ordered AlSb0.5As0.5 (No. 187) (superlattice, 1/1 stacking) was studied in r²SCAN, where its average volume per atom equals 20.7 Å³/atom.